Simulation summary

- bare TiN(100), reaction C8H11O2Si* + H2 → C8H12O2Si + H* at a full inhibitor layer of trimethoxy(phenyl)silane (bound by SiPh(OMe)3 → SiC8H11O2* + CH3O*; 1.1 per nm²), 1.78 nm² cell: RPBE//r2SCAN+rVV10 (remark: r2SCAN+rVV10 missed its lab check on layers' densities and losses; other bonds change too) reaction energy (from the separated reactants to the separated products) -0.02 eV
- amorphous HfO2 with 6.7 F per nm², Mo(CO)6 adsorbed, 1.19 nm² cell: transition-state theory on rev-vdW-DF2//r2SCAN+rVV10 (remark: not checked against measurements; includes a rearrangement of the surface; one patch of a glass that a learned potential made; the slab has a lower form) Arrhenius activation energy of molecular desorption (250 °C) 0.59 eV, log10 of the rate constant of molecular desorption in s⁻¹ (150 °C) 10.6, log10 of the rate constant of molecular desorption in s⁻¹ (250 °C) 11.9, log10 of the rate constant of molecular desorption in s⁻¹ (350 °C) 12.8
- bare (110) face of tungsten, H2O adsorbed on a full inhibitor layer of methanethiol (bound by MeSH → CH3S* + ½ H2; 8.1 per nm²), A = 1.48 nm² per cell: rev-vdW-DF2//r2SCAN+rVV10 (remark: r2SCAN+rVV10 missed its lab check on layers' densities and losses) molecular adsorption energy (negative if bound) -0.24 eV
- bare Cu(111), reaction Ru(tmm)(CO)3 → Ru(tmm)(CO)2* + CO* (Ru(tmm)(CO)3 = tricarbonyl(trimethylenemethane)ruthenium) at a full inhibitor layer of hexafluoroacetylacetone (enol) (bound by Hhfac → C5HO2F6* + ½ H2; 2.7 per nm²), 1.48 nm² cell, gas at 10 Pa: transition-state theory on rev-vdW-DF2//r2SCAN+rVV10 (remark: not checked against measurements; a higher saddle may lie on the way; from a constrained structure, not a true saddle; the inhibitors move aside, over an unknown barrier; with estimated vibrations) log10 of the rate constant of the reaction from the adsorbed state in s⁻¹ (250 °C) -10.1, log10 of the forward rate per site in s⁻¹, ignoring the reverse reaction (250 °C) -21.6
- amorphous SiO2 with 4.1 OH per nm², carrying the product of O-H* + Ru(EtCp)(NC4H4) → O-Ru(EtCp)* + pyrrole, reaction Ru(EtCp)* + H2 → RuH(EtCp)* + H* (with that H on an atom that held the fragment), 1.45 nm² cell, gas at 10 Pa: transition-state theory on rev-vdW-DF2//r2SCAN+rVV10 (remark: not checked against measurements; no saddle was found; one patch of a glass that a learned potential made; the precursor's own reaction is doubtful; the slab has a lower form) log10 of the forward rate per site in s⁻¹, ignoring the reverse reaction (250 °C) -3.5
- bare Ru(0001), tricarbonyl(trimethylenemethane)ruthenium adsorbed on a full inhibitor layer of butyltrihydroxysilane (bound by Si(nBu)(OH)3 → SiC4H11O3* + ½ H2; 5.1 per nm²), 1.57 nm² cell: rev-vdW-DF2//r2SCAN+rVV10 (remark: not checked against measurements) molecular adsorption energy (negative if bound) -0.33 eV